the second transition state in the aqueous cleavage of the B-O bond of B(OH)2-OSi(OH)3 (a cluster model of borosilicate glass) by water (1 further explicit water, in pure water, associative path; at this point: B-O breaks and 2 H transfers) was studied in ωB97M-V/SMD//B3LYP-D4, where its B–O(leaving group) Wiberg bond index equals 0.62, its charge of the central B in Knizia's intrinsic atomic orbital scheme equals 0.90 e and its IAO charge on the leaving O equals -0.85 e.